Calculated properties

1. BP (F-43m) with 6.25% of the B atoms replaced by C (2.7×10²¹ cm⁻³), periodic dopants in the neutral charge state, lattice vectors of the r2SCAN-relaxed undoped host, spin-orbit effects omitted: DFT-r2SCAN (remark: the same calculation in HSE06 missed its lab check) computed change in the band gap on doping (between the host-like band edges) -0.071 eV
2. hexagonal wurtzite CdS (P6₃mc) containing 5.5×10²⁰ Ga per cm³ on Cd sites, 2.78% of them, ordered doping with neutral centers, lattice parameters constrained to undoped r2SCAN+rVV10 values, excluding spin-orbit coupling: DFT-r2SCAN (remark: the same calculation in HSE06 missed its lab check) computed change in the band gap on doping (between the host-like band edges) -0.072 eV
3. 3C-SiC (F-43m) containing 1.5×10²¹ cm⁻³ of substitutional Mg_C (3.12% of the C sublattice), without spin-orbit coupling, r2SCAN cell size and shape kept as before doping, periodically spaced neutral dopants, local point group 3m: TASK on r²SCAN geometries (remark: not checked against measurements; another form is close in energy, and other methods may prefer it; other states lie between the host-like edges) computed change in the band gap on doping (between the host-like band edges) 0.205 eV
4. heavily cadmium-doped 4H-SiC (P6_3mc) with 1.56% carbon-site substitution (7.6×10²⁰ cm⁻³), neutral dopants periodically arranged on hexagonal sites (4 Si neighbors, symmetry 3m), undoped lattice constants from r2SCAN, SOC omitted: DFT-r2SCAN (remark: not checked against measurements; other states lie between the host-like edges) computed change in the band gap on doping (between the host-like band edges) 0.158 eV
5. ZnTe (F-43m) with 6.25% of the Zn atoms replaced by Na (1.1×10²¹ cm⁻³), ordered doping with neutral centers, lattice parameters constrained to undoped r2SCAN+rVV10 values, excluding spin-orbit coupling: LAK on r²SCAN geometries (remark: the same calculation in HSE06 missed its lab check) computed change in the band gap on doping (between the host-like band edges) 0.020 eV
6. Se-substituted In2O3 (Ia-3, 2.08% of O atoms replaced, dopant density 9.5×10²⁰ cm⁻³), periodic dopants in the neutral charge state, lattice vectors of the r2SCAN-relaxed undoped host, spin-orbit effects omitted: TASK on r²SCAN geometries (remark: the same calculation in HSE06 missed its lab check; other states lie between the host-like edges) computed change in the band gap on doping (between the host-like band edges) 0.089 eV
7. ZnO (space group P63mc) doped with 2.6×10²¹ cm⁻³ Tl (6.25% of the Zn sublattice), periodic dopants in the neutral charge state, lattice vectors of the r2SCAN-relaxed undoped host, spin-orbit effects omitted: LAK on r²SCAN geometries (remark: the same calculation in HSE06 missed its lab check) computed change in the band gap on doping (between the host-like band edges) -0.754 eV
8. InP (F-43m) with Hg on 3.12% of the In sites (6.1×10²⁰ cm⁻³), periodic array of neutral dopants, at the undoped r2SCAN+rVV10 lattice, no spin-orbit coupling: TASK on r²SCAN geometries (remark: the same calculation in HSE06 missed its lab check) computed change in the band gap on doping (between the host-like band edges) -0.096 eV
9. GaN (space group P63mc) doped with 2.7×10²¹ cm⁻³ Y (6.25% of the Ga sublattice), periodic dopants in the neutral charge state, lattice vectors of the r2SCAN-relaxed undoped host, spin-orbit effects omitted: DFT-r2SCAN (remark: the same calculation in HSE06 missed its lab check) computed change in the band gap on doping (between the host-like band edges) 0.151 eV
10. BAs (F-43m) with 3.12% of the B atoms replaced by Sn (1.1×10²¹ cm⁻³), periodic dopants in the neutral charge state, lattice vectors of the r2SCAN-relaxed undoped host, spin-orbit effects omitted: HSE06 on r²SCAN geometries (remark: this method missed its lab check) computed change in the band gap on doping (between the host-like band edges) -0.141 eV
11. fluorine-doped 2H-MoSe2 (P63/mmc) at a doping level of 3.2×10²⁰ atoms/cm³ (1% Se-site substitution), bulk vdW solid, neutral dopant array, undoped-host lattice parameters from r2SCAN+rVV10, site point group m, SOC off: LAK on r²SCAN+rVV10 geometries (remark: not checked against measurements; another form is close in energy, and other methods may prefer it; other states lie between the host-like edges) computed change in the band gap on doping (between the host-like band edges) 0.002 eV
12. Se-doped 2H-WS2 (P63/mmc, 6.25% of S sites substituted, 2.3×10²¹ cm⁻³), neutral dopants periodically arranged in the layered bulk, cell fixed to the undoped r2SCAN+rVV10 one, spin-orbit interaction omitted: LAK on r²SCAN+rVV10 geometries (remark: the same calculation in HSE06 missed its lab check) computed change in the band gap on doping (between the host-like band edges) -0.022 eV
13. As-doped ZnTe (F-43m, 5.6×10²⁰ cm⁻³, 3.12% of Te sites substituted), ordered doping with neutral centers, lattice parameters constrained to undoped r2SCAN+rVV10 values, excluding spin-orbit coupling: TASK on r²SCAN geometries (remark: the same calculation in HSE06 missed its lab check) computed change in the band gap on doping (between the host-like band edges) -0.070 eV
14. hexagonal SiC (4H, P6₃mc) containing 7.6×10²⁰ V atoms/cm³ in place of 1.56% of the Si atoms, neutral dopants periodically arranged on quasi-cubic sites (4 C neighbors, Cs symmetry), undoped lattice constants from r2SCAN, SOC omitted: DFT-r2SCAN (remark: not checked against measurements; another form is close in energy, and other methods may prefer it; other states lie between the host-like edges) computed change in the band gap on doping (between the host-like band edges) 0.002 eV
15. Zn2SnO4 (P4122) with 25% Hf substitution for Sn (3.1×10²¹ cm⁻³), periodic dopants in the neutral charge state, lattice vectors of the r2SCAN-relaxed undoped host, spin-orbit effects omitted: DFT-r2SCAN (remark: the same calculation in HSE06 missed its lab check) computed change in the band gap on doping (between the host-like band edges) 0.308 eV
16. Ta-doped α-Ga2O3 (R-3c) with 6.25% of the Ga sites substituted (2.6×10²¹ cm⁻³), periodic dopants in the neutral charge state, lattice vectors of the r2SCAN-relaxed undoped host, spin-orbit effects omitted: LAK on r²SCAN geometries (remark: the same calculation in HSE06 missed its lab check; dopant states pin the Fermi level, so the carrier count is an estimate) computed change in the band gap on doping (between the host-like band edges) 0.257 eV
17. heavily doped InGaZnO4 (R3m) in which 1.4×10²¹ tantalum atoms per cm³ replace 11.1% of the zinc atoms, layered Ga/Zn ordering, periodically repeated neutral impurities of Cs symmetry, r2SCAN lattice of the pure host crystal, spin-orbit coupling not included: TASK on r²SCAN geometries (remark: the same calculation in HSE06 missed its lab check; another form is close in energy, and other methods may prefer it) computed change in the band gap on doping (between the host-like band edges) 0.054 eV
18. BP (F-43m) with 6.25% of the P atoms replaced by Ge (2.7×10²¹ cm⁻³), periodic dopants in the neutral charge state, lattice vectors of the r2SCAN-relaxed undoped host, spin-orbit effects omitted: LAK on r²SCAN geometries (remark: the same calculation in HSE06 missed its lab check) computed change in the band gap on doping (between the host-like band edges) -0.180 eV
19. Ge-doped AlSb (F-43m, 5.4×10²⁰ cm⁻³, 3.12% of Sb sites substituted), ordered doping with neutral centers, lattice parameters constrained to undoped r2SCAN+rVV10 values, excluding spin-orbit coupling: LAK on r²SCAN geometries (remark: the same calculation in HSE06 missed its lab check) computed change in the band gap on doping (between the host-like band edges) -0.030 eV
20. N-doped InSb (F-43m, 9.0×10²⁰ cm⁻³, 6.25% of Sb sites substituted), ordered doping with neutral centers, lattice parameters constrained to undoped r2SCAN+rVV10 values, excluding spin-orbit coupling: LAK on r²SCAN geometries (remark: the same calculation in HSE06 missed its lab check; the doped cell's gap is inverted; the doped cell is a semimetal) computed change in the band gap on doping (between the host-like band edges) -0.751 eV
21. GaN (P63mc) with Hf on 1.39% of the Ga sites (6.1×10²⁰ cm⁻³), periodic array of neutral dopants, at the undoped r2SCAN lattice, no spin-orbit coupling: DFT-r2SCAN (remark: the same calculation in HSE06 missed its lab check) computed change in the band gap on doping (between the host-like band edges) 0.035 eV
22. N-doped HfS2 (P3̅m1), 5.56% N_S, 1.7×10²¹ cm⁻³, neutral dopants periodically arranged in the layered bulk, cell fixed to the undoped r2SCAN+rVV10 one, spin-orbit interaction omitted: HSE06 on r²SCAN+rVV10 geometries (remark: this method missed its lab check) computed change in the band gap on doping (between the host-like band edges) 0.211 eV